First-principles data

Li2B3O4F3 (P2_12_12_1, No. 19) | r²SCAN | volume 10.8 Å³/atom